Calculated properties

NbC (space group Fm-3m), in tension along [111], other stresses relaxed by r²SCAN (remark: past the first instability in r2SCAN) => lateral strain ε_lat parallel to [1-10] at 12.5% axial extension -2.5 %, lateral strain ε_lat parallel to [1-10] at 15% axial extension -2.9 %, lateral strain ε_lat parallel to [1-10] at 17.5% axial extension -3.3 %, lateral strain ε_lat parallel to [1-10] at 20% axial extension -3.7 %, lateral strain ε_lat parallel to [1-10] at 22.5% axial extension -4.2 %, lateral strain ε_lat parallel to [1-10] at 25% axial extension -4.7 %
GaN(0001), with three F for every four top Ga atoms, reaction Ga(OCH3)* + F* + Si(CH3)3(OCH3)(g) → Ga(OCH3)2* + SiF(CH3)3(g) at a top Ga atom (originally bonded to 3 N and 3 F), 1.40 nm² cell by ωB97M-V//r²SCAN+rVV10 (remark: not checked against measurements; the polar slab has an unscreened field) => reaction energy ΔE for taking up the ligand -0.70 eV
tetragonal TaP (space group I4_1md), (100)-oriented surface, NbAs-type structure, 16.6 Å slab, relaxed in the 1×1 cell, a cut that shares one atomic plane's atoms between the two sides, with Ta and P outermost on both sides, on one of the slab's two faces, for the Ta atom 1.64 Å below the outermost atom by r²SCAN (remark: r2SCAN probably overstates the clean faces' magnetism; the clean faces are a reconstruction, which may need heat to form) => outward displacement from the ideal bulk position -0.07 Å, magnitude of the lateral shift from the unrelaxed bulk position 0.09 Å, net Bader charge 1.40 e, closest Ta-P contact 2.472 Å
a C vacancy near the interface of SiO2 on 4H-SiC(1-100), 2.0 Å into the 4H-SiC from interface 1, at a site bonded to 4 Si by HSE (remark: one site in one model; a metastable level; this method missed its lab check) => -1/-2 CTL referenced to the VBM of amorphous SiO2 5.03 eV, E_CBM(a-SiO2) − ε(-1/-2) 2.44 eV
low quartz (SiO2), Ge(Si)–Li(i), charge 0, spin 1/2, about C1 symmetry, nucleus: O with 2 Si at 1.61 Å, 3.35 Å from the atom with the most spin by DD-PBE0 on HSE06 geometries (remark: this charge is never the stable one) => isotropic part of the ¹⁷O hyperfine tensor -15.8 MHz, ¹⁷O anisotropic HFCC A_aniso (A∥ = A_iso + 2A_aniso) -1.72 MHz, e²qQ/h for ¹⁷O -5.59 MHz, net spin within the atom's Voronoi cell 0.032 electrons
bare rutile SnO2(110), ordered monolayer of the thiol C7H8S (R-SH → RS* + H*, R = benzyl, H* on a surface anion) by r²SCAN+rVV10 on rev-vdW-DF2 geometries (remark: this kind of calculation missed its lab check; sensitive to the slab's thickness) => packing density with the lowest energy per molecule among 2.33, 3.11 and 4.66 2.33 molecules/nm²
Si2N2O layer on the (001) surface of silicon, O atom (bonded to 3 Si at 1.77 to 1.87 Å; 0.7 Å from the defect's centre; 3.2 Å into the amorphous Si2N2O from the interface) at an N vacancy (charge +1; 2.7 Å into the amorphous Si2N2O from the interface) in a stack by HSE (remark: one small model of the interface; atoms move off their sites) => IAO atomic charge of oxygen in the electronic ground state -0.84 e
gaseous Mo(CO)3(PF3), name: tricarbonyl(trifluorophosphine)molybdenum by binary-encounter-Bethe (BEB) theory on G0W0 levels//ωB97X-D3(BJ) (remark: not checked against measurements) => maximum total electron-impact ionization cross section 21.2 Å², electron energy at the ionization cross section maximum 90 eV
rutile TiO2 codoped with 1 B_Ti and 1 F_O per 16 f.u., lowest arrangement found, stress-free, space group P1 by r²SCAN+rVV10 (remark: not checked against measurements; the rutile cell can't hold a distortion that may lower it) => average length of the bonds to titanium 1.945 Å, minimum Ti bond distance d_min 1.765 Å, effective coordination number of Ti 5.8, max. Ti displacement from ideal site 0.20 Å, average length of the bonds to boron 1.390 Å, minimum B bond distance d_min 1.378 Å
gaseous AlMe2F, name: fluorodimethylaluminium by binary-encounter-Bethe (BEB) theory on G0W0 levels//ωB97X-D3(BJ) (remark: this method missed its lab check) => maximum total electron-impact ionization cross section 10.1 Å²
quartz-type GeO2, V(O), net spin 1 μB at charge +1 and 0 μB at charge 0, in a metastable form at charge +1 by HSE (remark: one charge is never the lowest (negative U); such values missed their lab check) => ΔE_rel at q = +1, initial geometry q = 0 1.16 eV, HR factor, q = +1, starting at the q = 0 geometry 50, effective phonon energy ħΩ in charge state +1, along the +1/0 configuration coordinate 19 meV, ΔE_rel at q = 0, initial geometry q = +1 1.84 eV, HR factor, q = 0, starting at the q = +1 geometry 52, effective phonon energy ħΩ in charge state 0, along the +1/0 configuration coordinate 32 meV
Si2H6* → SiH3SiH2* + H* on Ni/Si-terminated NiSi(111) with 1.9 Cp/nm² preadsorbed, 1.54 nm² cell by RPBE//rev-vdW-DF2 (remark: getting through the layer probably has a higher barrier; it binds differently on the clean surface; the clean surface's cell may differ in width; the clean surface's value is doubtful) => coverage-induced shift of the transition-state energy from its clean-surface value, both relative to the gas phase 0.16 eV